Crystal & Symmetry & Case & Method & Remark & Result \\
\hline
diamond-cubic Ge & Fd-3m & In on Ge's site next to a vacancy of Ge, at the measured lattice, charge -1 & r²SCAN & the ground state's spin is unsure & mean Bader charge per atom for 2 Ge atoms lying 2.8 Å from the defect center -0.09 e; mean Bader charge per atom for 4 Ge atoms lying 2.9 Å from the defect center -0.07 e; mean Bader charge per atom for 9 Ge atoms lying 4.2 Å from the defect center -0.02 e; mean Bader charge per atom for 6 Ge atoms lying 4.9 Å from the defect center 0.00 e \\
(100)-oriented Si$_{0.5}$Ge$_{0.5}$ with a bare surface (tilted dimers, p(2×2) superstructure) & - & surface Ge atom (bonded to 2 Si and Ge, and to Si of the adsorbate; 0.4 Å below the adsorbate-free surface's top heavy atom) beside reacted Si2H6 (split into SiH3 (on Si) and SiH3 (on Ge)), coverage 0.82 per nm² & r2SCAN on r2SCAN+rVV10 geometries & one random arrangement of the alloy; other products may be lower & Q$_{Bader}$ of Ge (ground state) -0.31 e; Q$_{Bader}$ of Ge (final state, incl. core-hole charge) -0.97 e \\